DFT results

[BEEF-vdW] Hf3ZrIr4As4 (P-43m): G_Hill = 56.08 GPa, polycrystalline Young's modulus (Hill) = 150.1 GPa, highest zone-center phonon frequency of the computed cell = 228.0 cm⁻¹, ZrIrAs–HfIrAs mixing energy (F-43m endmembers as reference) = -0.416 meV per atom, Poisson's ratio (Voigt–Reuss–Hill average) = 0.339, speed of sound (longitudinal, polycrystalline) = 4.360 km/s
[PET-OMat-S (machine-learned potential)] SrCrF6 (P312, trigonal): bulk modulus B = 32 GPa
[hybrid DFT (HSE06)] Hf2MnRh (P4/mmm, tetragonal), -0.8% uniaxial strain along [110]: average DOS within approximately ±0.2 eV of the Fermi level = 0.212 states/eV per atom, average Fermi velocity = 4.676 10⁵ m/s, strain-induced change in total energy = 0.844 meV per atom, uniaxial stress σ (positive in tension) = -1.974 GPa
[DFT (PBEsol)] tetragonal perovskite cesium strontium chloride (remark: without LO-TO splitting): highest optical phonon frequency at Γ = 237 cm⁻¹
[PET-OMAD-S (machine-learned potential)] Ti3InZn2 (P4/mmm, tetragonal): C44 = 87.42 GPa, Poisson's ratio (Voigt–Reuss–Hill average) = 0.303, speed of sound (longitudinal, polycrystalline) = 5.158 km/s, polycrystalline transverse sound velocity = 2.742 km/s, elastic Debye temperature θ_D = 361.6 K
[r²SCAN+D3(BJ)-ATM] HgZn2SSe2 (Cm): average volume per atom = 23 Å³ per atom
[DFT (PBEsol)] Rb4HClBr2 (P2/m, monoclinic), -3% uniaxial strain along [001]: average volume per atom = 35 Å³ per atom
[PET-OMat-S (machine-learned potential)] KNa2ZnH5 (Immm, orthorhombic): bulk modulus B = 28 GPa
[BEEF-vdW] alpha-titanium(III) bromide: magnetic moment per atom = 0.2 μ_B/atom
[hybrid DFT (HSE06)] CsRbAu2O4 (Amm2, orthorhombic), at 3 GPa (remark: without LO-TO splitting): highest optical phonon frequency at Γ = 648 cm⁻¹
[TM] Mg6In2O (P4/mmm, tetragonal): average volume per atom = 19 Å³ per atom
[DFT (r2SCAN)] NbWHfC3 (P3m1, trigonal) (remark: without LO-TO splitting): highest optical phonon frequency at Γ = 742 cm⁻¹
[hybrid DFT (HSE06)] Pt2AgGa2 (P-3m1, trigonal), on the lattice of Pt2ZnGa2: min. optical phonon freq. at Γ (imag. as negative) = 84.99 cm⁻¹
[vdW-DF-cx] w-boron nitride (P6_3mc, hexagonal) (remark: doubtful: it includes the strain energy of another functional's geometry): total-energy difference E − E_P63/mmc = -24.55 meV per atom
[BEEF-vdW] Zr3SnH (Pm-3m) (remark: without LO-TO splitting): highest optical phonon frequency at Γ = 908 cm⁻¹
[DFT (r2SCAN)] Al6MoWCo4 (I4/mmm, tetragonal): heat of formation = -0.4 eV per atom
[DFT-LDA] MgHg2ZnTe4 (P-4m2, tetragonal), on the lattice of CdHg2ZnTe4 (remark: without LO-TO splitting): highest optical phonon frequency at Γ = 274 cm⁻¹
[r²SCAN+SOC] FrLuTe2 (P63/mmc): average volume per atom = 39 Å³ per atom
[DFT-LDA] B2NP (P-4m2, tetragonal) (remark: doubtful: it includes the strain energy of another functional's geometry): heat of formation = -0.6 eV per atom
[BEEF-vdW] Pb2SnSSe2 (P-3m1, trigonal), +2% biaxial strain in the (10-10) plane: average volume per atom = 30 Å³ per atom
[DFT (PBEsol)] Al2WO6 (P-31m, trigonal), at 7.5 GPa (remark: without LO-TO splitting): highest optical phonon frequency at Γ = 891 cm⁻¹
[GW (G0W0 from PBEsol)] magnesium orthostannate (Imma, orthorhombic): computed smallest valence-to-conduction band gap at the same k-point = 3.660 eV
[vdW-DF2] LaCu4Pd (F-43m), on the lattice of LaPt4Pd: computed band gap = 0.0 eV
[PET-MAD-S 1.6 (machine-learned potential)] BaCu2SiS3Se (P1, triclinic), on the lattice of BaCu2GeS3Se: min. optical phonon freq. at Γ (imag. as negative) = 25.93 cm⁻¹
[DFT (PBEsol)] 4H-metallic silver, +1% biaxial strain in the (0001) plane: min. optical phonon freq. at Γ (imag. as negative) = 54.74 cm⁻¹
[SevenNet-0 (machine-learned potential)] CaMgGe (P63/mmc): heat of formation = -0.5 eV per atom
[DFT (r2SCAN)] MgCuZn2Se4 (I-42m, tetragonal), on the lattice of MgAgZn2Se4: average DOS within approximately ±0.2 eV of the Fermi level = 0.662 states/eV per atom
[optB86b-vdW] LuAl (Pm-3m, cubic), -0.8% uniaxial strain along [001]: average DOS within approximately ±0.2 eV of the Fermi level = 0.410 states/eV per atom, average Fermi velocity = 6.367 10⁵ m/s, strain-induced change in total energy = 0.091 meV per atom, uniaxial stress σ (positive in tension) = -0.268 GPa
[DFT (PBEsol)] TaZrN (P4/nmm, tetragonal) (remark: without LO-TO splitting): highest optical phonon frequency at Γ = 517 cm⁻¹
[hybrid DFT (HSE06)] AlY2LuO6 (P3m1, trigonal): calculated density = 6.458 g/cm3, mean distance to the closest neighbouring atom = 2.118 angstrom, a-axis lattice constant = 3.507 angstrom, c = 11.48 angstrom, mean distance d_avg of the 7 nearest atoms from the Al site = 2.216 angstrom
[TPSS] Sc2AsSe (P4/mmm, tetragonal): computed band gap = 0.0 eV
[hybrid DFT (HSE06)] Ga3Al2Bi3Sb2 (C2, monoclinic), +0.8% biaxial strain in the (001) plane: computed band gap = 0.0 eV